Within HSEsol, the Ga3NP2(1 0 0) surface (No. 119) (7.3 Å film) is found to have a computed min. direct gap of 1.307 eV.